DFT results

monoclinic SSe₃Zr₂(102) surface in Pm by r²SCAN+rVV10 → surface energy per unit area 0.41 J m⁻²
V-phase Nb₄Ni₄Si₇(211) surface, spin polarization neglected by r²SCAN → surface energy per unit area 2.02 J m⁻²
HfMoTc2 in Fm-3m, (331) surface by r²SCAN → surface energy per unit area 3.03 J m⁻²
SnTeS in P21/c, (100) surface by r²SCAN+rVV10 → surface energy per unit area 0.14 J m⁻²